| Formula | Symmetry | Functional | Bulk modulus K [GPa] | measured |
|---|---|---|---|---|
| orthorhombic CdNa2Cl4 | Pbam | r²SCAN | 29 | - |
| tetragonal ZnAu2CaSi | P4/nmm | r²SCAN | 91 | - |
| rhombohedral ZrScN2 | R-3m | r²SCAN | 237 | - |
| Si-I | - | PBE | 89 | bulk modulus = 100 GPa (cubic) |
| cubic TcMo | Pm-3m | r²SCAN | 296 | - |
| orthorhombic AuYb | Pnma | r²SCAN | 68 | - |
| monoclinic MoTaC | P21/c | r²SCAN | 295 | - |
| K2NiF4-type MgRb2F4 | I4/mmm | r²SCAN | 47 | - |